First-principles data

ωB97X-D3(BJ) predicts that the gas-phase oxidative-addition pathway from CuI + N2H4 to Cu(NH2)2I (remark: spin-contaminated; the path may end in a higher isomer of the product) has a Hirshfeld charge on the Cu in the product of 0.47 e.